First-principles data

InAgTe2 (11-20) surface (R3m), 7.0 Å thick by WC → CBM depth below vacuum 4.6 eV
CoAgCaAs2 (100) surface (I-4m2), 4.1 Å thick by PW91 → electronic density of states near the Fermi level (within about 0.2 eV) 0.616 states/eV per atom